Computed values

SrGa$_{2}$ [P6/mmm], +4.5% [1$\bar{1}$00] uniaxial strain
functional: MACE-MPA-0 (machine-learned potential)
E$_{strain}$: 13.34 meV per atom
uniaxial stress (tension positive): 3.415 GPa

Ba$_{2}$SnTiO$_{6}$ [Fm$\bar{3}$m], -1.5% [110] uniaxial strain
functional: PET-MAD-S 1.6 (machine-learned potential)
E$_{strain}$: 2.563 meV per atom
uniaxial stress (tension positive): -4.153 GPa

Ba$_{4}$AsS$_{3}$ [Pm$\bar{3}$m], biaxial ε$_{∥}$ = +1.2%, (111) plane
functional: PET-MAD-S 1.6 (machine-learned potential)
E$_{strain}$: 2.163 meV per atom
⟨σ$_{∥}$⟩ (tension positive): 0.862 GPa

Ba3Sr5Ti8O24 [P4/mmm], +3% biaxial strain in the (110) plane, other dimensions held
functional: rigid-ion Morse (force field)
E$_{strain}$: 25.75 meV per atom
⟨σ$_{∥}$⟩ (tension positive): 10.35 GPa

Sr2AlNbO6 [Fm-3m], +2.25% biaxial strain in the (111) plane, other dimensions held
functional: DFT (PBEsol)
E$_{strain}$: 15.37 meV per atom
⟨σ$_{∥}$⟩ (tension positive): 8.889 GPa

CsRbPtH4 [I-4m2], +2% uniaxial strain along [100]
functional: optB88-vdW
E$_{strain}$: 0.245 meV per atom
uniaxial stress (tension positive): 0.178 GPa

LaHfSbO$_{6}$ [P312], biaxial ε$_{∥}$ = +1%, (11$\bar{2}$0) plane
functional: SevenNet-0 (machine-learned potential)
E$_{strain}$: 1.603 meV per atom
⟨σ$_{∥}$⟩ (tension positive): 1.739 GPa

Nb$_{5}$MoSn$_{2}$ [P$\bar{4}$m2], biaxial ε$_{∥}$ = -1%, (001) plane
functional: PET-OMat-S (machine-learned potential)
E$_{strain}$: 3.034 meV per atom
⟨σ$_{∥}$⟩ (tension positive): -2.841 GPa

Cd4Hf3SnO12 [P-1], +3% uniaxial strain along [001], other dimensions held
functional: PET-OMat-S (machine-learned potential)
E$_{strain}$: 9.528 meV per atom
uniaxial stress (tension positive): 7.715 GPa

Al$_{2}$B$_{3}$As$_{3}$Sb$_{2}$ [Imm2], +1% [010] uniaxial strain
functional: PET-OMat-S (machine-learned potential)
E$_{strain}$: 0.743 meV per atom
uniaxial stress (tension positive): 1.222 GPa

Fr$_{2}$AsOF$_{5}$ [I4mm], -1.6% [110] uniaxial strain
functional: DFT (PBEsol)
E$_{strain}$: 0.401 meV per atom
uniaxial stress (tension positive): -0.284 GPa

Sr2HfTiO6 [I4/m], +3% shear strain between [001] and [110]
functional: DFT (PBEsol)
E$_{strain}$: 2.652 meV per atom
shear stress τ: 2.582 GPa

Pb$_{4}$SnSe$_{3}$Te$_{2}$ [R3m], biaxial ε$_{∥}$ = +0.75%, (11$\bar{2}$0) plane
functional: PET-OMat-S (machine-learned potential)
remark: doubtful: the cells may differ in a second way, such as a distortion that only some of them made, so their differences needn't come from the stated change
E$_{strain}$: 0.038 meV per atom
⟨σ$_{∥}$⟩ (tension positive): 0.284 GPa

CsIrF6 [R-3m], +1.5% uniaxial strain along [0001], other dimensions held
functional: MACE-MPA-0 (machine-learned potential)
E$_{strain}$: 0.399 meV per atom
uniaxial stress (tension positive): 0.397 GPa

Ba$_{2}$CuOsO$_{6}$ [I4/m], biaxial ε$_{∥}$ = -3%, (001) plane
functional: DFT (PBEsol)
remark: doubtful
E$_{strain}$: 6.407 meV per atom

Sc6FeAg2 [Amm2], +1.6% biaxial strain in the (010) plane
functional: MACE-MPA-0 (machine-learned potential)
remark: doubtful
E$_{strain}$: 1.500 meV per atom
⟨σ$_{∥}$⟩ (tension positive): 0.683 GPa

Zr$_{4}$Pt$_{4}$SnGeSi$_{2}$ [Pm], -1.2% [001] uniaxial strain
functional: PET-OMAD-S (machine-learned potential)
E$_{strain}$: 1.428 meV per atom
uniaxial stress (tension positive): -1.982 GPa

MgPb$_{4}$S$_{5}$ [R$\bar{3}$m], -0.5% [11$\bar{2}$0] uniaxial strain
functional: PET-MAD-S 1.6 (machine-learned potential)
E$_{strain}$: 0.104 meV per atom
uniaxial stress (tension positive): -0.272 GPa

SiSe$_{2}$ [P$\bar{3}$m1], (0001) plane strained biaxially by +2.25%, remaining dimensions unchanged
functional: r²SCAN+rVV10
E$_{strain}$: 13.07 meV per atom
⟨σ$_{∥}$⟩ (tension positive): 4.184 GPa

CdI2-type SiS$_{2}$, sheared by +6.75% between the [0001] and [11$\bar{2}$0] axes
functional: vdW-DF2
E$_{strain}$: 2.103 meV per atom
shear stress τ: 0.489 GPa

ScHf2Fe9 [R-3m], +4.5% biaxial strain in the (0001) plane, other dimensions held
functional: DFT (PBEsol)
remark: doubtful
E$_{strain}$: 51.85 meV per atom

In$_{3}$Ga$_{3}$PAs$_{5}$ [R3], +0.5% [0001] uniaxial strain
functional: DFT (r2SCAN)
E$_{strain}$: 0.176 meV per atom
uniaxial stress (tension positive): 0.563 GPa

AuCoO$_{2}$ [P6$_{3}$/mmc], -0.75% [0001] uniaxial strain
functional: r²SCAN+rVV10
E$_{strain}$: 0.736 meV per atom
uniaxial stress (tension positive): -2.920 GPa

Ge$_{3}$Sn$_{2}$SeTe$_{4}$ [Imm2], biaxial ε$_{∥}$ = +1%, (001) plane
functional: DFT (r2SCAN)
E$_{strain}$: 1.609 meV per atom
⟨σ$_{∥}$⟩ (tension positive): 0.933 GPa

Ni$_{2}$Cu$_{2}$Al$_{3}$ [I4mm], biaxial ε$_{∥}$ = -2.4%, (001) plane
functional: PET-MAD-S 1.6 (machine-learned potential)
E$_{strain}$: 5.991 meV per atom
⟨σ$_{∥}$⟩ (tension positive): -3.210 GPa

Pb$_{7}$S$_{5}$Se$_{2}$ [C2/m], biaxial ε$_{∥}$ = -1.5%, (001) plane
functional: PET-MAD-S 1.6 (machine-learned potential)
E$_{strain}$: 3.235 meV per atom
⟨σ$_{∥}$⟩ (tension positive): -1.263 GPa

ReSTe [F$\bar{4}$3m], -3% [110] uniaxial strain
functional: DFT (PBEsol)
E$_{strain}$: 7.525 meV per atom
uniaxial stress (tension positive): -3.985 GPa

Pb$_{7}$SSe$_{4}$Te$_{2}$ [R$\bar{3}$m], +0.8% [11$\bar{2}$0] uniaxial strain
functional: PET-OMat-S (machine-learned potential)
E$_{strain}$: 0.242 meV per atom
uniaxial stress (tension positive): 0.335 GPa

rhombohedral Bi [R-3m], -0.75% uniaxial strain along [11-20]
functional: PET-OMat-S (machine-learned potential)
E$_{strain}$: 0.252 meV per atom
uniaxial stress (tension positive): -0.309 GPa

Al$_{2}$SSe$_{2}$ [I4$_{1}$md], -3.6% strain along [110], no Poisson relaxation
functional: SevenNet-0 (machine-learned potential)
E$_{strain}$: 4.446 meV per atom
uniaxial stress (tension positive): -1.414 GPa

monoclinic InTaO$_{4}$, -3% [100] uniaxial strain
functional: DFT (PBEsol)
E$_{strain}$: 4.724 meV per atom
uniaxial stress (tension positive): -3.917 GPa

In$_{5}$P$_{2}$As$_{3}$ [I$\bar{4}$m2], biaxial ε$_{∥}$ = +1.6%, (110) plane
functional: DFT (r2SCAN)
E$_{strain}$: 3.554 meV per atom
⟨σ$_{∥}$⟩ (tension positive): 1.290 GPa